First-principles data

## In₅P₃S₃ in #25
AMSET without the carriers' screening of phonons (r2SCAN's bands fitted to HSE06's, with spin-orbit coupling) results
relative contribution of polar optical phonons to electron scattering in the pure crystal at 900 K: 96 %
AMSET n-type PF_best/PF_worst at 900 K and the optimal doping for the best axis: 1.6
maximum n-type power factor along the best axis at 900 K (AMSET): 5.0 μW/(cm K²)
σ (AMSET, n_e = 10¹⁹ cm⁻³, T = 900 K): 80 S/cm
AMSET-calculated mobility at 900 K for an electron concentration of 10¹⁹ cm⁻³: 50 cm²/Vs

## ordered Mg₀.₅Cd₀.₅GeAs₂ in #82, temperature: 900, bands: hse06, carriers: electrons, doping: 19
AMSET without the carriers' screening of phonons (r2SCAN's bands fitted to HSE06's, with spin-orbit coupling) results
relative contribution of polar optical phonons to electron scattering in the pure crystal at 900 K: 88 %
intrinsic electron–polar-phonon scattering rate at 900 K: 21.4 per ps
σ (AMSET, n_e = 10¹⁹ cm⁻³, T = 900 K): 540 S/cm
thermoelectric power from AMSET for 10¹⁹ electrons/cm³ at 900 K: -151 μV K⁻¹

## Mg2HgZn2Se5 in I-4m2
AMSET without the carriers' screening of phonons (r2SCAN's bands fitted to HSE06's, with spin-orbit coupling) results
relative contribution of polar optical phonons to electron scattering in the pure crystal at 900 K: 97 %
AMSET n-type PF_best/PF_worst at 900 K and the optimal doping for the best axis: 1.6
maximum n-type power factor along the best axis at 900 K (AMSET): 3.1 μW/(cm K²)
σ (AMSET, n_e = 10¹⁹ cm⁻³, T = 900 K): 54 S/cm
AMSET-calculated mobility at 900 K for an electron concentration of 10¹⁹ cm⁻³: 34 cm²/Vs

## ilmenite-type CuVO₃ in #148
AMSET without the carriers' screening of phonons (r2SCAN's bands fitted to HSE06's, with spin-orbit coupling) results
relative contribution of polar optical phonons to electron scattering in the pure crystal at 900 K: 90 %
AMSET n-type PF_best/PF_worst at 900 K and the optimal doping for the best axis: 2.8
maximum n-type power factor along the best axis at 900 K (AMSET): 9.5 μW/(cm K²)
σ (AMSET, n_e = 10¹⁹ cm⁻³, T = 900 K): 1 S/cm
AMSET-calculated mobility at 900 K for an electron concentration of 10¹⁹ cm⁻³: 1 cm²/Vs

## ordered Mg₀.₇₅Hg₀.₂₅S in #215
AMSET without the carriers' screening of phonons (r2SCAN's bands fitted to HSE06's, with spin-orbit coupling) results
relative contribution of polar optical phonons to electron scattering in the pure crystal at 900 K: 96 %
AMSET n-type PF_best/PF_worst at 900 K and the optimal doping for the best axis: 1.0
maximum n-type power factor along the best axis at 900 K (AMSET): 3.1 μW/(cm K²)
σ (AMSET, n_e = 10¹⁹ cm⁻³, T = 900 K): 33 S/cm
AMSET-calculated mobility at 900 K for an electron concentration of 10¹⁹ cm⁻³: 21 cm²/Vs

## KCaBiCl6 in P-31c
AMSET without the carriers' screening of phonons (r2SCAN's bands fitted to HSE06's, with spin-orbit coupling) results
relative contribution of polar optical phonons to electron scattering in the pure crystal at 900 K: 65 %
AMSET n-type PF_best/PF_worst at 900 K and the optimal doping for the best axis: 37.7
maximum n-type power factor along the best axis at 900 K (AMSET): 0.0 μW/(cm K²)
σ (AMSET, n_e = 10¹⁹ cm⁻³, T = 900 K): 0.00 S/cm
AMSET-calculated mobility at 900 K for an electron concentration of 10¹⁹ cm⁻³: 0.0 cm²/Vs

## galenobismutite (PbBi₂S₄)
AMSET without the carriers' screening of phonons (r2SCAN's bands fitted to HSE06's, with spin-orbit coupling) results
relative contribution of polar optical phonons to electron scattering in the pure crystal at 900 K: 94 %
AMSET n-type PF_best/PF_worst at 900 K and the optimal doping for the best axis: 30.2
maximum n-type power factor along the best axis at 900 K (AMSET): 7.7 μW/(cm K²)
σ (AMSET, n_e = 10¹⁹ cm⁻³, T = 900 K): 11 S/cm
AMSET-calculated mobility at 900 K for an electron concentration of 10¹⁹ cm⁻³: 7 cm²/Vs

## YSb₃Te₆ in #11
AMSET without the carriers' screening of phonons (r2SCAN's bands fitted to HSE06's, with spin-orbit coupling) results
relative contribution of polar optical phonons to electron scattering in the pure crystal at 900 K: 94 %
AMSET n-type PF_best/PF_worst at 900 K and the optimal doping for the best axis: 1.3
maximum n-type power factor along the best axis at 900 K (AMSET): 6.9 μW/(cm K²)
σ (AMSET, n_e = 10¹⁹ cm⁻³, T = 900 K): 16 S/cm
AMSET-calculated mobility at 900 K for an electron concentration of 10¹⁹ cm⁻³: 7 cm²/Vs

## ZnTe (zinc telluride), temperature: 900, bands: hse06, carriers: electrons, doping: 19
AMSET without the carriers' screening of phonons (r2SCAN's bands fitted to HSE06's, with spin-orbit coupling) results
relative contribution of polar optical phonons to electron scattering in the pure crystal at 900 K: 89 %
intrinsic electron–polar-phonon scattering rate at 900 K: 72.5 per ps
σ (AMSET, n_e = 10¹⁹ cm⁻³, T = 900 K): 159 S/cm
thermoelectric power from AMSET for 10¹⁹ electrons/cm³ at 900 K: -217 μV K⁻¹

## Ba₂ZnSi₂O₇ in #15
AMSET without the carriers' screening of phonons (r2SCAN's bands fitted to HSE06's, with spin-orbit coupling) results
relative contribution of polar optical phonons to electron scattering in the pure crystal at 900 K: 99 %
AMSET n-type PF_best/PF_worst at 900 K and the optimal doping for the best axis: 1.2
maximum n-type power factor along the best axis at 900 K (AMSET): 1.8 μW/(cm K²)
σ (AMSET, n_e = 10¹⁹ cm⁻³, T = 900 K): 8 S/cm
AMSET-calculated mobility at 900 K for an electron concentration of 10¹⁹ cm⁻³: 5 cm²/Vs

## calcite-type indium borate in #167
AMSET without the carriers' screening of phonons (r2SCAN's bands fitted to HSE06's, with spin-orbit coupling) results
relative contribution of polar optical phonons to electron scattering in the pure crystal at 900 K: 97 %
AMSET n-type PF_best/PF_worst at 900 K and the optimal doping for the best axis: 1.5
maximum n-type power factor along the best axis at 900 K (AMSET): 2.5 μW/(cm K²)
σ (AMSET, n_e = 10¹⁹ cm⁻³, T = 900 K): 10 S/cm
AMSET-calculated mobility at 900 K for an electron concentration of 10¹⁹ cm⁻³: 6 cm²/Vs

## LaVN₃ in #1
AMSET without the carriers' screening of phonons (r2SCAN's bands fitted to HSE06's, with spin-orbit coupling) results
relative contribution of polar optical phonons to electron scattering in the pure crystal at 900 K: 90 %
AMSET n-type PF_best/PF_worst at 900 K and the optimal doping for the best axis: 9.1
maximum n-type power factor along the best axis at 900 K (AMSET): 15.6 μW/(cm K²)
σ (AMSET, n_e = 10¹⁹ cm⁻³, T = 900 K): 3 S/cm
AMSET-calculated mobility at 900 K for an electron concentration of 10¹⁹ cm⁻³: 2 cm²/Vs

## W3TeO12 in P1
AMSET without the carriers' screening of phonons (r2SCAN's bands fitted to HSE06's, with spin-orbit coupling) results
relative contribution of polar optical phonons to electron scattering in the pure crystal at 900 K: 95 %
AMSET n-type PF_best/PF_worst at 900 K and the optimal doping for the best axis: 2.6
maximum n-type power factor along the best axis at 900 K (AMSET): 4.5 μW/(cm K²)
σ (AMSET, n_e = 10¹⁹ cm⁻³, T = 900 K): 9 S/cm
AMSET-calculated mobility at 900 K for an electron concentration of 10¹⁹ cm⁻³: 5 cm²/Vs

## BiAsTe₃ in #11
AMSET without the carriers' screening of phonons (r2SCAN's bands fitted to HSE06's, with spin-orbit coupling) results
relative contribution of polar optical phonons to electron scattering in the pure crystal at 900 K: 92 %
AMSET n-type PF_best/PF_worst at 900 K and the optimal doping for the best axis: 3.8
maximum n-type power factor along the best axis at 900 K (AMSET): 20.1 μW/(cm K²)
σ (AMSET, n_e = 10¹⁹ cm⁻³, T = 900 K): 90 S/cm
AMSET-calculated mobility at 900 K for an electron concentration of 10¹⁹ cm⁻³: 18 cm²/Vs

## Cd4ZnSe5 in R3m
AMSET without the carriers' screening of phonons (r2SCAN's bands fitted to HSE06's, with spin-orbit coupling) results
relative contribution of polar optical phonons to electron scattering in the pure crystal at 900 K: 96 %
AMSET n-type PF_best/PF_worst at 900 K and the optimal doping for the best axis: 1.0
maximum n-type power factor along the best axis at 900 K (AMSET): 4.5 μW/(cm K²)
σ (AMSET, n_e = 10¹⁹ cm⁻³, T = 900 K): 127 S/cm
AMSET-calculated mobility at 900 K for an electron concentration of 10¹⁹ cm⁻³: 79 cm²/Vs

## ordered Mg₀.₂Zn₀.₈Se in #156
AMSET without the carriers' screening of phonons (r2SCAN's bands fitted to HSE06's, with spin-orbit coupling) results
relative contribution of polar optical phonons to electron scattering in the pure crystal at 900 K: 96 %
AMSET n-type PF_best/PF_worst at 900 K and the optimal doping for the best axis: 3.0
maximum n-type power factor along the best axis at 900 K (AMSET): 4.9 μW/(cm K²)
σ (AMSET, n_e = 10¹⁹ cm⁻³, T = 900 K): 83 S/cm
AMSET-calculated mobility at 900 K for an electron concentration of 10¹⁹ cm⁻³: 52 cm²/Vs

## As₂Te₂Se in #166, temperature: 900, carriers: electrons, doping: 19
r2SCAN results
relative contribution of polar optical phonons to electron scattering in the pure crystal at 900 K: 82 %
intrinsic electron–polar-phonon scattering rate at 900 K: 101.6 per ps
σ (AMSET, n_e = 10¹⁹ cm⁻³, T = 900 K): 75 S/cm
conduction-band deformation potential: 4.5 eV
high-frequency dielectric constant ε_∞ used in the AMSET calculation: 32.9